Calculated properties

Q: What does r²SCAN give for YNbO4 (P-4m2) (at 10 GPa)?
A: The unit cell dimension a is 3.526 Å, the c-axis lattice parameter is 5.266 Å, the theoretical density is 6.235 g/cc, the average nearest-neighbor distance is 2.086 Å, the shortest bond length from Nb to its first coordination sphere is 2.013 Å and the maximum distance from Nb to its first-shell neighbors is 2.013 Å.
In the lab, YNbO4 (β-fergusonite, C2/c) at ambient pressure shows a density of 5.57 g/cm³ (calculated from cell).

Task: estimate the HSE06@PBE result for ZnSiO3 (Cm) (+2% biaxial strain in the (001) plane).
Answer: calculated electronic band gap 2.90 eV

Task: estimate the PBE result for Ce2Pt2CdPb (Cm) (+1.5% biaxial strain in the (001) plane).
Answer: unit cell dimension a 12.50 Å, lattice parameter b 4.602 Å, c-axis lattice parameter 5.332 Å, theoretical density 10.86 g/cc, average nearest-neighbor distance 2.841 Å and shortest bond length from Ce to its first coordination sphere 2.796 Å

Q: What does SevenNet-0 (machine-learned potential) give for Cs3Rb5O4 (R3m) (remark: doubtful: it relaxed to a cell whose proportions differ from the given one's by over 8%; without LO-TO splitting)?
A: The highest optical phonon frequency at Γ is 255 1/cm.

Q: What does PBE give for NiKO2 (I-42d) (remark: doubtful)?
A: The average electron effective mass is 2.16 m_0.

Q: What does PET-OMat-S+D3(BJ) (machine-learned potential) give for half-Heusler VRuSb (F-43m)?
A: The bulk modulus B is 161 GPa.

Task: estimate the HSE06 result for ZrSrO3 (Pm-3m) (in the unit cell of SrTiO3).
Answer: calculated electronic band gap 5.28 eV

Task: estimate the r²SCAN result for Ga8Ca3 (Immm) (+2% (001) biaxial strain).
Answer: maximum distance from Ca to its first-shell neighbors 3.401 Å and strain along the (001) plane normal -0.966 %